{"formula": "BAs", "sg": "F-43m", "case": "Frank partial of vacancy type, Burgers vector 1/3⟨111⟩, line along ⟨110⟩, fault plane (111), core structure: 5/7 ring, with every atom fourfold, dipole array with cores 14 Å apart", "xc": "r2SCAN", "remark": "this method missed its lab check; the cell has little or no gap, so it may not be converged; the structures' cores lie at unlike spacings", "mean dislocation core energy difference from the lowest r2SCAN structure, averaged over As and B cores [eV/Å]": 0.379}